{"compound": "gaseous Cu(dmae)2", "system": "name: bis(2-dimethylaminoethoxo)copper", "method": "PBE0-D3(BJ)//ωB97X-D3(BJ)", "remark": "not checked against measurements; the double hybrid and the other functionals disagree", "anion vertical detachment energy (the anion is rearranged) [eV]": 2.46}
{"compound": "gaseous TiF4(CO)", "system": "name: carbonyltetrafluorotitanium", "method": "CCSD(T)//ωB97X-D3(BJ)", "remark": "not checked against measurements; a large triples correction", "anion vertical detachment energy (the anion is in loosely held pieces) [eV]": 2.75}
{"compound": "gaseous NiH(dmamp)", "system": "name: (1-dimethylamino-2-methyl-2-propoxo)hydridonickel", "method": "B2GP-PLYP-D3(BJ)//ωB97X-D3(BJ)", "remark": "not checked against measurements; an electronic state is unsure", "anion vertical detachment energy [eV]": 1.56}
{"compound": "gaseous Cu(nacnac)(SMe2)", "system": "name: (dimethyl sulfide)(N,N'-dimethyl-2,4-pentanediiminato)copper", "method": "ωB97M-V//ωB97X-D3(BJ)", "remark": "not checked against measurements; the ion is at best metastable", "anion vertical detachment energy (the anion is in loosely held pieces) [eV]": 0.21}
{"compound": "gaseous MnCp(CO)(OH2)", "system": "name: aqua(carbonyl)(cyclopentadienyl)manganese", "method": "ωB97M-V//ωB97X-D3(BJ)", "remark": "not checked against measurements; spin-contaminated", "anion vertical detachment energy (the anion is in loosely held pieces) [eV]": 1.29}
{"compound": "gaseous Ru(CO)3(NCMe)", "system": "name: (acetonitrile)tricarbonylruthenium", "method": "r2SCAN-D4//ωB97X-D3(BJ)", "remark": "not checked against measurements", "anion vertical detachment energy (the anion is rearranged) [eV]": 2.01}
{"compound": "gaseous CoCp(PMe3)", "system": "name: (cyclopentadienyl)(trimethylphosphine)cobalt", "method": "PBE0-D3(BJ)//ωB97X-D3(BJ)", "remark": "not checked against measurements; more diffuse functions might bind the anion more; the ion is at best metastable", "anion vertical detachment energy [eV]": 0.09}